Simulation summary

crystal, system, method, remark, result
pristine (111) facet of Pd, "ordered monolayer of the carboxylic acid C5H10O2 (R-COOH → RCOO* + ½ H2, R = butyl), 5.09 molecules per nm², 1 per cell", r2SCAN+rVV10 on rev-vdW-DF2 geometries, this kind of calculation missed its lab check; r2SCAN+rVV10's magnetism here may be an artefact; such changes were mostly too negative, work function shift relative to the uncoated surface -1.30 eV
bare GaN(10-10), "ordered monolayer of the amine C10H6F17N (R-NH2 → RNH2*, R = 1H,1H,2H,2H-perfluorodecyl), 2.43 molecules per nm², 2 per cell", rev-vdW-DF2, "this kind of calculation missed its lab check; such changes were mostly too negative; protons moved, so the layer isn't quite the equation's product", coating-induced vacuum level shift without band bending 0.10 eV
unpassivated (10-10) face of wurtzite ZnO, "ordered monolayer of the phosphonic acid C11H26NO3P (R-PO(OH)2 → RPO3H* + H*, R = 11-aminoundecyl, H* on a surface anion), 3.98 molecules per nm², 2 per cell", r2SCAN+rVV10 on rev-vdW-DF2 geometries, "this kind of calculation missed its lab check; such changes were mostly too negative; a proton has passed between the heads, so the equation gives their average form", coating-induced vacuum level shift without band bending -0.77 eV
clean monoclinic ZrO2(001), "ordered monolayer of the amine C10H6F17N (R-NH2 → RNH2*, R = 1H,1H,2H,2H-perfluorodecyl), 1.86 molecules per nm², 1 per cell", optB88-vdW on rev-vdW-DF2 geometries, this kind of calculation missed its lab check; such changes were mostly too negative; the surface may rebuild to a lower form, coating-induced vacuum level shift without band bending -0.54 eV